First-principles data

Task: estimate the DFT (r2SCAN) result for Cr1 Ta1 Zr1 [Imma, No. 74].
Answer: unscreened plasma energy of free electrons 3.36 eV, least unscreened plasma energy over polarisations 3.21 eV, lowest plasmon 9.34 eV, plasmonic quality −ε1/ε2 at 633 nm 0.12, sunlight absorbed by an opaque piece 39 % and daylight through a 10 nm film 17 %

Q: What does DFT (r2SCAN) give for F5 Pt1 Sr1 [C2/c, No. 15]?
A: The unscreened plasma energy of free electrons is 2.60 eV, the least unscreened plasma energy over polarisations is 0.06 eV, the lowest plasmon is 3.18 eV, the interband onset is 11.61 eV, the width of clear window above plasmon is 8.44 eV and the sunlight absorbed by an opaque piece is 68 %.

Task: estimate the DFT (r2SCAN) result for CsCl-type NpAs [Pm-3m, No. 221].
Answer: unscreened plasma energy of free electrons 4.06 eV, lowest plasmon 15.77 eV, sunlight absorbed by an opaque piece 50 %, daylight through a 10 nm film 28 % and mean interband ε2 from 800 to 2500 nm 23

Q: What does DFT (r2SCAN) give for CaPt2Al4 [Pnma]?
A: The unscreened plasma energy of free electrons is 4.26 eV, the least unscreened plasma energy over polarisations is 2.22 eV, the lowest plasmon is 16.09 eV, the plasmonic quality −ε1/ε2 at 633 nm is 1.1, the sunlight absorbed by an opaque piece is 32 % and the daylight through a 10 nm film is 40 %.

Q: What does DFT (r2SCAN) give for Au4 Bi1 Sb3 [Pm-3m, No. 221]?
A: The unscreened plasma energy of free electrons is 9.34 eV, the lowest plasmon is 9.49 eV, the plasmonic quality −ε1/ε2 at 633 nm is 0.98, the sunlight absorbed by an opaque piece is 16 %, the daylight through a 10 nm film is 14 % and the mean interband ε2 from 800 to 2500 nm is 27.

Task: estimate the DFT (r2SCAN) result for Ce1 Ir1 Si3 [I4mm, No. 107].
Answer: unscreened plasma energy of free electrons 2.39 eV, least unscreened plasma energy over polarisations 2.04 eV, lowest plasmon 16.85 eV, sunlight absorbed by an opaque piece 46 %, daylight through a 10 nm film 21 % and width of hyperbolic range 0.00 eV

Task: estimate the DFT (r2SCAN) result for As1 Bi1 Ni1 [Pmn21, No. 31].
Answer: unscreened plasma energy of free electrons 5.01 eV, least unscreened plasma energy over polarisations 4.60 eV, lowest plasmon 17.77 eV, plasmonic quality −ε1/ε2 at 633 nm 0.20, sunlight absorbed by an opaque piece 36 % and daylight through a 10 nm film 16 %

Task: estimate the DFT (r2SCAN) result for Cu1 Ir5 Zr6 [Immm, No. 71].
Answer: unscreened plasma energy of free electrons 4.88 eV, least unscreened plasma energy over polarisations 4.34 eV, lowest plasmon 14.52 eV, plasmonic quality −ε1/ε2 at 633 nm 0.38, sunlight absorbed by an opaque piece 40 % and daylight through a 10 nm film 35 %